Simulation summary

Calculations on In7P4Sb3 (R3m) with DFT (r2SCAN) yield a mass density of 5.174 g/cm^3, a mean nearest-neighbour distance of 2.627 angstrom, a lattice constant a of 4.370 angstrom, a cell parameter along the c axis of 75.28 angstrom and an avg. NN distance at the In site (4 neighbors) of 2.684 angstrom.

Calculations on ordered Sn0.5Si0.5O2 (I-4) (external pressure of 7.5 GPa) with DFT (r2SCAN) yield a mass density of 4.610 g/cm^3, a mean nearest-neighbour distance of 1.677 angstrom, a min. Si–1NN distance of 1.625 angstrom, a maximum first-shell bond length around silicon of 1.625 angstrom and a dilatation ΔV/V of -29.21 %.

Calculations on ZnSnP2 (R3m) with DFT (r2SCAN) yield a mass density of 4.512 g/cm^3, a mean nearest-neighbour distance of 2.414 angstrom, a lattice constant a of 4.001 angstrom, a cell parameter along the c axis of 19.60 angstrom and an avg. NN distance at the P site (4 neighbors) of 2.464 angstrom. When ZnSnP2 (chalcopyrite, I-42d) is measured, the density is 4.52 g/cm³ (298 K, X-ray).

Calculations on Ir4Bi4Se3S (R3) with hybrid DFT (HSE06) yield a mass density of 12.65 g/cm^3, a mean nearest-neighbour distance of 2.561 angstrom, a lattice constant a of 8.834 angstrom, a cell parameter along the c axis of 10.92 angstrom, a mean Se–neighbor distance (4 nearest neighbors) of 2.579 angstrom and a mean S–neighbor distance (4 nearest neighbors) of 2.529 angstrom.

Calculations on Cd2Zr3O8 (C2/m) with DFT (r2SCAN) yield a mass density of 5.641 g/cm^3, a mean nearest-neighbour distance of 2.100 angstrom, a lattice constant a of 10.63 angstrom, a b-axis lattice constant of 6.446 angstrom, a cell parameter along the c axis of 5.535 angstrom and an interaxial angle β in the conventional cell of 103.5 degrees.

With DFT (PBEsol), we obtain for Rh2Sb (P63/mmc) a mass density of 10.38 g/cm^3, a mean nearest-neighbour distance of 2.604 angstrom, a lattice constant a of 4.018 angstrom, a cell parameter along the c axis of 7.498 angstrom and an avg. NN distance at the Rh site (7 neighbors) of 2.623 angstrom.

Calculations on ScBi3Se4Cl4 (Cm) with r2SCAN+D3(BJ) yield a mass density of 5.420 g/cm^3, a mean nearest-neighbour distance of 2.736 angstrom, a lattice constant a of 25.39 angstrom, a b-axis lattice constant of 3.988 angstrom, a cell parameter along the c axis of 7.086 angstrom and an interaxial angle β in the conventional cell of 105.3 degrees.

With DFT (r2SCAN), we obtain for LaAg2Au2In (Imm2) a mass density of 11.29 g/cm^3, a mean nearest-neighbour distance of 2.947 angstrom, a lattice constant a of 5.582 angstrom, a b-axis lattice constant of 5.692 angstrom, a cell parameter along the c axis of 7.993 angstrom and a mean Ag–neighbor distance (6 nearest neighbors) of 2.812 angstrom.

Calculations on Ge2Si5C (Cmm2) with DFT (r2SCAN) yield a mass density of 3.434 g/cm^3, a mean nearest-neighbour distance of 2.155 angstrom, a lattice constant a of 7.388 angstrom, a b-axis lattice constant of 7.435 angstrom, a cell parameter along the c axis of 5.241 angstrom and an avg. NN distance at the Ge site (4 neighbors) of 2.302 angstrom.

With hybrid DFT (HSE06), we obtain for YAl2B2N5 (Imm2) a mass density of 4.145 g/cm^3, a mean nearest-neighbour distance of 1.724 angstrom, a lattice constant a of 2.935 angstrom, a b-axis lattice constant of 14.49 angstrom, a cell parameter along the c axis of 4.419 angstrom and an avg. NN distance at the Y site (4 neighbors) of 2.191 angstrom.

Calculations on In2CS (P-4m2) with DFT (r2SCAN) yield a mass density of 5.469 g/cm^3, a mean nearest-neighbour distance of 2.300 angstrom, a lattice constant a of 3.830 angstrom, a cell parameter along the c axis of 5.664 angstrom and an avg. NN distance at the In site (2 neighbors) of 2.204 angstrom.

Calculations on MgSn2BiAs (Cmc21) with DFT (PBEsol) yield a mass density of 6.926 g/cm^3, a mean nearest-neighbour distance of 2.882 angstrom, a lattice constant a of 4.537 angstrom, a b-axis lattice constant of 17.40 angstrom, a cell parameter along the c axis of 6.627 angstrom and a mean As–neighbor distance (6 nearest neighbors) of 2.932 angstrom.